DFT results

rev-vdW-DF2 run on the reaction MoOI3* → MoI3* + O* on Si-terminated Mo5Si3(110) finished: Mo-O distance in the transition state (breaking bond) = 2.31 Å, magnitude of the transition state's imaginary frequency (rigid slab) = 135 cm-1, net Bader charge on the adsorbate in the transition state = -1.62 e, zero-point correction to the forward barrier = -0.02 eV
HSE run on diamond cubic Si [Fd-3m, No. 227], complex formed by an In substitutional and an interstitial O atom, μ_tot(q = 0) = 1 μB, μ_tot(q = -1) = 0 μB (remark: the pair isn't bound at some charges; such values missed their lab check) finished: relaxation energy (charge -1, from the geometry of charge 0) = 0.36 eV
RPBE run on InP [F-43m, No. 216], ordered substitutional alloy with Bi occupying 1/8 of the P sites, electrically neutral F-43m cell of In8P7Bi, shear loading along [11-2] on (111), fully relaxed apart from the imposed shear finished: true shear stress (at 21% shear strain) = 2.99 GPa, true shear stress (at 24.5% shear strain) = 3.16 GPa, true shear stress (at 26.2% shear strain) = 3.19 GPa, true shear stress (at 28% shear strain) = 3.19 GPa, true shear stress (at 31.5% shear strain) = 3.12 GPa, true shear stress (at 35% shear strain) = 3.06 GPa
r2SCAN ΔSCF run on amorphous SiO2 between W(110) electrodes with 1.8 more O per nm², O atom (bonded to 1 Si at 1.64 Å and 2 W at 2.05 to 2.24 Å; 2.1 Å from the defect's centre; 1.3 Å outside the electrode's outer plane) at a W vacancy (in the electrode's outer plane) in a stack (remark: atoms' shifts narrowly missed their lab check; one small model of the interface; the stack has a lower, rebuilt form; the shift's zero is unsure by a few tenths of an eV) finished: core-level O 1s binding-energy shift (relative to the mean line 3 to 5.5 Å from the metal in the amorphous SiO2 without the defect) = -1.02 eV
PBEsol on rescaled r2SCAN geometries run on NiSi [Pnma, No. 62], freestanding 1.11-nm-thick (001)-oriented thin film, 16-atomic-layer slab, Si-terminated on both sides, unrelaxed spacing of 0.59 Å to the subsurface Ni layer, ordered F adlayer of 5.9 atoms/nm² on the top surface finished: density of states at the Fermi level (per atom of the conductor) = 0.413 states/(eV atom)
ωB97X-D3(BJ) run on gas-phase formation of V(NH2NH)Cl3 and HCl from VCl4 and N2H4 by protonolysis finished: activation entropy at 298 K and 1 bar (from separated reactants, doublet path) = -162.7 J/(mol K), zero-point contribution to the activation enthalpy (from separated reactants, doublet path) = -1.5 kJ/mol
DD-r2SCAN run on C [Fd-3m], Be on C's site next to O on C's site, net spin 1 μB at charge +1 and 0 μB at charge 0 finished: mass-weighted displacement ΔQ between the charge states (+1/0) = 0.47 amu^½ Å, largest displacement of an atom between the charge states (+1/0) = 0.09 Å
rev-vdW-DF2 run on MoOCl4 on Mo(110) with 14.3 preadsorbed Al atoms per nm², surface cell area 1.12 nm² (remark: this method missed its lab check on clean surfaces; it may split as it lands; an adsorbed state may be short-lived; the clean surface was searched harder than the layer) finished: change in adsorption energy from the clean surface (positive if weaker) = 1.91 eV
r²SCAN run on amorphous Ga-Zn oxide (Ga:Zn = 2:1), Zn atom (bonded to 4 O; 3.70 Å from the defect) at an O vacancy (charge 0; the missing O was bonded to 3 Ga; nearest metals Ga at 1.4 Å, Ga at 2.2 Å, Ga at 2.8 Å, Zn at 3.3 Å and Ga at 3.3 Å) (remark: not checked against measurements; a learned potential made the glass; with the core hole its sign may differ) finished: initial-state Zn 1s binding-energy shift (relative to its element's mean in the defect-free film) = 0.03 eV, initial-state Zn 1s binding-energy shift (relative to the same atom without the defect) = 0.19 eV
GGA-PBEsol run on Mn_5 on single-layer MoS2, most stable configuration found, no reaction with the surface (remark: the same calculation in r2SCAN+rVV10 missed its lab check; rests on an intact structure that is metastable against reacting with the surface) finished: energy to detach one atom as an isolated adatom = 1.42 eV
GGA-PBEsol run on hydroxylated α-cristobalite SiO2(101) (single silanols, 4.9 OH/nm²), band of the bend of OH bonded to Hf and Si (one mode per cell) at the reacting site before the step O-HfI3* + H → O-HfI2* + HI (earlier: HfI4 binds at O-H and loses I as HI), cell area 1.6 nm² (remark: such values missed their lab check in r2SCAN+rVV10) finished: harmonic wavenumber = 1176 cm-1
r2SCAN+rVV10 run on (10-10)-oriented AlN functionalized with a single NH2 at every surface Al site and a single H at every surface N site, reaction N-H* + AlH3(NMe3) → N-AlH2(NMe3)* + H2 (first ligand exchange), 0.93 nm² supercell finished: highest occupied level of the slab (before the step, relative to vacuum) = -5.28 eV, lowest unoccupied level of the slab (before the step, relative to vacuum) = -1.14 eV
r2SCAN on r2SCAN+rVV10 geometries run on amorphous-phase In2O3, reaction In-O + CH3OH → In-OCH3 + H-O of one molecule with one In-O bond, one typical bond, r = 2.05 Å, θ(In–O–In) = 102°/130° to it, nearest neighbors of attacked In: 6 O, of leaving O: 3 In (remark: the same calculation in r2SCAN+rVV10 missed its lab check on reaction energies; a learned potential made the glass; other bonds change too; the search is unsure in glasses with a metal; the molecule falls apart with no barrier; the attacked bond doesn't fully break; includes a lasting rearrangement of the glass) finished: reaction energy (from the free gas and the empty glass, negative if favourable) = 3.58 eV
r2SCAN+rVV10 run on hydrogen-covered GaN(0001), reaction AlCH3(g) + H* → AlH(CH3)* (insertion in a surface bond) at a surface Ga atom, θ_H = 0.75 ML, cell area 1.05 nm² finished: Bader charge of the reacting Ga atom at the transition state = 1.23 e, Bader charge of the reacting H atom at the transition state = -0.71 e, Bader charge of the reacting Al atom at the transition state = 2.30 e
r2SCAN+rVV10 run on Ge(100)-(2×1) with one OH and one H per dimer, all OH on the same side of the dimer row, reaction O-H* + SiCl4 → O-SiCl3* + HCl (first ligand exchange), 1.28 nm² surface cell finished: zero-point correction to the activation barrier (from the adsorbed state) = -0.02 eV, zero-point correction to the transition-state energy (relative to the separated reactants) = 0.02 eV, zero-point correction to the adsorption energy before reaction = 0.03 eV, zero-point correction to the reaction energy (from the separated reactants to the separated products) = -0.10 eV
r2SCAN-D4//ωB97X-D3(BJ) run on gas-phase protolysis MoHCp(CO)3 + HCOOH → Mo(HCOO)Cp(CO)3 + H2 (remark: the same calculation in ωB97M-V missed its lab check on transition metals' reaction enthalpies) finished: reaction enthalpy at 298 K = 12.5 kJ/mol
B2GP-PLYP-D3(BJ)//ωB97X-D3(BJ) run on the gas-phase dissociative ionization e⁻ + SiH3(NMe2) → SiH3 + NMe2⁺ (rearranged) + 2 e⁻ (remark: not checked against measurements) finished: thermochemical threshold energy at 0 K = 9.52 eV
rev-vdW-DF2//r2SCAN+rVV10 run on β-phase Si3N4 (0001) surface functionalized with NH2 at 6.0 groups/nm² and NH at 6.0 groups/nm², etch step (*N)SiF3 + SF4(g) → *N(SF3) + SiF4(g) (SF4 breaking the last Si-N back bond; once the site has reacted with 2 HF; the site also has a dative bond), 1.50 nm² surface cell (remark: not checked against measurements; a better way to the gas may need less; other bonds change too; the reference surface relaxed to a lower form) finished: desorption energy of the gaseous product = 0.23 eV
r2SCAN on HSE06 geometries run on monoclinic Ga2O3, complex formed by substitutional C on the O site and substitutional C on the O site, charge +1, spin 1/2, on the O site with 3 Ga at a mean 1.91 Å and the O site with 3 Ga at a mean 1.91 Å, about Ci symmetry, nucleus: C with 1 C at 1.30 Å and 2 Ga at 1.97 to 2.13 Å, part of the defect and with the most spin, mean of 2 alike (remark: in a test radical the isotropic part was over 25% off the all-electron value) finished: isotropic ¹³C hyperfine coupling a = 11.0 MHz, axial ¹³C hyperfine coupling b (A∥ = a + 2b) = 23.8 MHz
HSE06 on r2SCAN geometries run on amorphous In-Ga oxide (In:Ga = 1:1), In atom (bonded to 6 O at 2.13 to 2.28 Å), defect-free, quenched sample 7 (remark: such values missed their lab check, which had only other elements; a learned potential made the glass) finished: quadrupole coupling C_Q of ¹¹⁵In = 136 MHz
HSE run on interstitial O near the interface of amorphous HfO2 on amorphous In3GaZn2O8, 4.3 Å into the amorphous In3GaZn2O8 from interface 2, bonded to 2 In + 2 Zn at charge +2, bonded to 3 In + 1 Zn at charge -2 (remark: one site in one model; shallow levels aren't counted; includes a wider rearrangement of the stack; the defect moves or rebonds away from this site; its depth differs with its charge) finished: stable charge with the Fermi level at the VBM of amorphous In3GaZn2O8 = 2 e, stable charge with the Fermi level at the CBM of amorphous In3GaZn2O8 = -2 e
r²SCAN run on rutile TiO2 [P42/mnm], vanadium (V, which isn't a vacancy) on Ti's site, charge +1 (remark: such values missed their lab check, which had only other elements) finished: initial-state Ti 2p binding-energy shift from the perfect crystal (mean over 2 atoms 3.0 Å from the defect's centre) = 0.04 eV, initial-state Ti 2p binding-energy shift from the perfect crystal (mean over 4 atoms 3.5 Å from the defect's centre) = -0.08 eV
r²SCAN run on Ru [Fm-3m, No. 225], [110] tensile deformation with full transverse and shear relaxation (remark: past the first instability in r2SCAN) finished: transverse strain (along [001], at 5% tensile strain) = -2.3 %, transverse strain (along [001], at 7.5% tensile strain) = -3.2 %, transverse strain (along [001], at 10% tensile strain) = -4.2 %, transverse strain (along [001], at 12.5% tensile strain) = -5.2 %, transverse strain (along [001], at 15% tensile strain) = -6.4 %, transverse strain (along [001], at 17.5% tensile strain) = -7.9 %
HSE run on monoclinic HfO2, complex formed by substitutional C on the O site and substitutional Ti on the Hf site, charge +1, spin 1/2, on the O site with 3 Hf at a mean 2.08 Å, about C1 symmetry, nucleus: O with 1 C at 1.39 Å, 1 Ti at 2.06 Å and 2 Hf at 2.34 to 2.56 Å, 1.39 Å from the atom with the most spin (remark: this charge is never the stable one) finished: principal ¹⁷O hyperfine value (smallest in size) = 1.95 MHz, principal ¹⁷O hyperfine value (middle in size) = 4.86 MHz, principal ¹⁷O hyperfine value (largest in size) = -50.9 MHz, core-polarization part of the isotropic ¹⁷O hyperfine coupling = 14.4 MHz